Zr(CH3)Cp adsorbed on Si-terminated ZrSi2(021) (axes c < a < b); rev-vdW-DF2; shortest Zr-Si distance (adsorbate Zr, surface Si): 2.63 Å; shortest zirconium-zirconium bond from adsorbate to surface: 3.29 Å; shortest C-Zr distance (adsorbate C, surface Zr): 2.62 Å; shortest H-Zr distance (adsorbate H, surface Zr): 2.25 Å; longest Zr–C bond in the adsorbed species: 2.55 Å; length of the C–C bond in the adsorbed state: 1.42 Å